Calculated properties

compound, space group, system, theory, remark, defect formation energy [eV]
La3Pt4Ge2, C2/m, "neutral La vacancy (site 2 of 2), 27-atom cell, from the pure elements", HSE06, doubtful: it includes the strain energy of another functional's geometry, 4.54
YLuO3, R3c, "neutral Lu vacancy, 30-atom cell, from the pure elements", PET-OMat-S (machine-learned potential), -, 13.14
YPtAu2, I-4m2, "neutral Pt vacancy, 36-atom cell, from the pure elements", SevenNet-0 (machine-learned potential), -, 0.94
Ga5PdSc, #123, "neutral Sc-on-Pd antisite, 28-atom cell, from the pure elements", HSE06, doubtful: it includes the strain energy of another functional's geometry, 2.53